DFT results

crystal & space group & case & functional & magnetic-ion contribution to the states at the poorer edge of the DMFT gap (0 if there is no gap or a wide band sets it) [%] \\
\hline
CoNi$_{6}$Ga & P4/mmm & double counting: fixed, bands: pbesol, kelvin: 600 & PBEsol+DMFT at 600 K with a fixed double counting & 0.00 \\